First-principles data

* tetragonal Na4OIBr (space group I4mm): r²SCAN with spin–orbit coupling valence-band spin splitting Δ_v 0.00 meV, energy separation of the spin-split conduction bands 0.00 meV